Calculated properties

At the r²SCAN level, P_Ti substitutional defect in amorphous Ti42Si8N50 (mean over sites) (remark: not checked against measurements; a learned potential made the glass; sites were chosen for an easy hop of the host's atom) shows a jump barrier into an adjacent titanium vacancy of 1.45 eV.

According to optB88-vdW//rev-vdW-DF2, CH3CHO/Ni(111) (remark: the same calculation in rev-vdW-DF2 missed its lab check on binding energies) has an adsorption Gibbs free energy ΔG_ads(T, p) at T = 200 °C and p = 10 Pa, harmonic approximation of 0.44 eV, an adsorption Gibbs free energy ΔG_ads(T, p) at T = 300 °C and p = 10 Pa, harmonic approximation of 0.71 eV and an adsorption Gibbs free energy ΔG_ads(T, p) at T = 400 °C and p = 10 Pa, harmonic approximation of 0.98 eV.